Computed values

Formula; Space group; Case; Method; Remark; Maximum saddle-point energy along the path, referenced to the guest atom on a substitutional site [eV]
cubic W; Pm-3n, no. 223; Ni hopping between interstitial positions; r2SCAN meta-GGA; this method missed its lab check; 4.80
cubic Ta; Im-3m, no. 229; Pd hopping between interstitial positions; PBEsol on r²SCAN geometries; the same calculation in r2SCAN missed its lab check; 4.51
hexagonal Hf; P6_3/mmc, no. 194; Li hopping between interstitial positions; PBEsol on r²SCAN geometries; the same calculation in r2SCAN missed its lab check; 2.30